DFT results

LiSc2CF3 in P63/mmc was studied in r2SCAN meta-GGA, where its density equals 3.36 g/cc and its E_coh equals 5.65 eV per atom.